Simulation summary

With PBE+D3(BJ), we obtain for Sr2Li2CTe(100) surface in Pmn21, No. 31 (4.1 Å thin film) (remark: doubtful: the gap is so narrow that the bands may be crossed or inverted) a theoretical energy band gap of 0.11 eV.
With DFT (LDA), we obtain for the (11-20) surface of InGaAlAs3 in P3m1 (8.2 Å film) an electron affinity χ of 4.26 eV.
Calculations on FeAgAs in P4/nmm, No. 129 with revPBE yield a theoretical energy band gap of 0.00 eV.
With SevenNet-0 (machine-learned potential), we obtain for TiZrSrBaO6 in F-43m, No. 216 a ΔH_f of -3.20 eV per atom.
Calculations on Mo3PtSe8 in Pmm2, No. 25 with rVV10 yield a mass density of 7.080 g/cc, an average nearest-neighbor distance of 2.577 Å, a lattice parameter along the a axis of 3.387 Å, a unit-cell parameter b of 13.06 Å, a unit-cell edge length c of 5.911 Å and an average distance from Se to its 3 nearest neighbors of 2.594 Å.
With RPBE, we obtain for a bismuth atom occupying a calcium lattice site (Bi_Ca) (next to 2 Se and 4 Te) in Ca4Te3Se in Pm-3m, No. 221 (12.5% Bi-doped) a maximum local spin moment of 0.644 μB.
Calculations on a neutral copper interstitial defect (Cu_i) in MnNa2Cl4 in Pbam, No. 55 (supercell of 28 atoms) with DFT-PBEsol yield a displacement d_max of the most displaced host atom of 0.534 Å.
Calculations on the (11-20) surface of Al2PAs in P3m1 (5.9 Å film) with DFT-PBEsol yield an electron affinity χ of 4.53 eV.
Calculations on a sheet of PbSn3S2Se2 with DFT (r2SCAN) (remark: doubtful) yield an electron affinity χ of 2.81 eV.
Calculations on a neutral silicon-on-tin antisite defect (Si_Sn) (next to 1 Si and 3 Sn) in Sn3Si5 in P1, No. 1 (supercell of 32 atoms) with DFT (r2SCAN) yield a density of states N(E) averaged over approximately E_F ± 0.4 eV of 0.100 states/eV per atom.
With PET-OMAD-S (machine-learned potential), we obtain for PbSiC2(11-20) surface in R3m, No. 160 (6.8 Å thin film) a specific surface energy of 0.39 J/m².
Calculations on hexagonal Pd2Ge in P-62m, No. 189 with PW91 (remark: doubtful: it includes the strain energy of another functional's geometry) yield a ΔH_f of -0.50 eV per atom.
Calculations on Cd4ZnMgO6 in Cm, No. 8 with SevenNet-0 (machine-learned potential) yield a ΔH_f of -1.37 eV per atom.
With DFT-PBE, we obtain for SnZrMn2O6 in R3, No. 146 (remark: not the ground state) a ΔH_f of -2.04 eV per atom.
Calculations on a tin atom occupying a boron lattice site (Sn_B) (site 2 of 3) in GaB3As3Sb in Pmm2, No. 25 (substituted fraction x = 1/12) with PET-MAD-S 1.6 (machine-learned potential) yield a substitutional energy of 1.12 eV.
Calculations on Co2Fe(0001) surface in P-3m1, No. 164 (6.1 Å thin film) with PBE+D2 yield a magnetization M of 1.96 μB/atom.
Calculations on CoRh(11-20) surface in P-6m2, No. 187 (5.3 Å thin film) with DFT-PBE yield an average nearest-neighbor distance of 2.468 Å, a height difference between the highest and lowest nuclei in the film of 4.030 Å and a shortest interatomic contact of 2.413 Å.
Calculations on AlSrGe(11-20) surface in P-6m2, No. 187 (10.8 Å thin film) with DFT (LDA) yield an E_vac − E_F of 3.90 eV.
Calculations on GeO2 in P6322 with MACE-MPA-0 (machine-learned potential) yield a ΔH_f of -1.76 eV per atom. In experiments on GeO2 (phase not stated), the formation enthalpy is -131.7 kcal/mol (298 K).
With r2SCAN+D4, we obtain for a neutral oxygen vacancy (V_O) (3-fold site) in ZnAu2SiO4 in P-3m1, No. 164 (supercell of 32 atoms) (remark: doubtful) a density of states N(E) averaged over approximately E_F ± 0.4 eV of 0.546 states/eV per atom.
With DFT-PBEsol, we obtain for SnHgTi2(110) surface in Pmmm, No. 47 (7.3 Å thin film) a density of states N(E) averaged over approximately E_F ± 0.2 eV of 1.330 states/eV per atom.
With PET-OMat-S (machine-learned potential), we obtain for monoclinic TiNi(010) surface (9.9 Å thin film) a specific surface energy of 2.05 J/m².
Calculations on Te substituting for Sb (next to 1 Ga and 3 In) in Ga2InAsSb2 in P3m1 (1 in 8) with DFT (LDA) yield a density of states N(E) averaged over approximately E_F ± 0.4 eV of 0.129 states/eV per atom.
With DFT (LDA), we obtain for the (0001) surface of trigonal Te in P3121 (11.9 Å film) an electron affinity χ of 5.18 eV. As measured, Te (P3121) has an electron affinity of 4.6 eV.